Calculated properties

GGA-PBEsol gives the (110) surface of Ca4YIn5 (P4/mmm) (film 5.4 angstroms in thickness) a work function of 3.21 eV.
HSE gives the (100) surface of AuCu2NiSn2 (C2/m) (film 19.5 angstroms in thickness) a work function of 4.53 eV.
LDA gives a (100) thin film of NbRh5 (~8 Å thick) a work function of 5.11 eV.
GGA-PBEsol gives the (100) surface of V5Au (Cmmm) (film 6.5 angstroms in thickness) a work function of 4.89 eV.
r²SCAN gives a (001) thin film of NiPt (~8 Å thick) (remark: doubtful) a work function of 5.32 eV.
BLYP predicts that the (110) surface of Sc3Au2Cu (P4/mmm) (film 9.4 angstroms in thickness) has a work function of 2.71 eV.
r²SCAN predicts that the (0001) surface of Ta3Te4 (P6_3/m) (film 3.6 angstroms in thickness) has a work function of 4.16 eV.
HSE12s gives the (001) surface of La9Ga4 (I4/m) (film 7.6 angstroms in thickness) a work function of 3.00 eV.
GGA-PBEsol predicts that the (100) surface of CaLa2Ru (C2/m) (12.6 Å film) has a work function of 2.71 eV.
HSE predicts that a (101) film of Zr3Fe2Au (about 9 Å thick (on the ordered crystal's own axes)) has a work function of 3.64 eV.
GGA-PBEsol predicts that the (001) surface of Hf6MnZn5 (Immm) (film 20.5 angstroms in thickness) has a work function of 4.40 eV.
r2SCAN+D3(BJ)-ATM predicts that the (001) surface of ZrVSb (I4/mmm) (14.3 Å film) has a work function of 3.25 eV.
HSE predicts that a (100) film of SrInP (about 7 Å thick (on the ordered crystal's own axes), with Ca for the outermost Sr) has a work function of 4.00 eV.
HSE gives the (101) surface of Ir8Pt (I4/mmm) (film 3.5 angstroms in thickness) a work function of 5.12 eV.
r²SCAN gives the (010) surface of In2Te (Cmcm) (film 6.5 angstroms in thickness) a work function of 4.54 eV.
GGA-PBEsol gives the (100) surface of Ta4FeCo (I422) (film 12.1 angstroms in thickness) a work function of 3.75 eV.